DFT results

Calculations on Mg3La3AuIn2 (P-62m) with r²SCAN yield a formation energy of -0.59 eV/atom. Calculations on Mg3Zn2CdSe3Te3 (Cm) with PBEsol+D3 yield a formation energy of -0.71 eV/atom.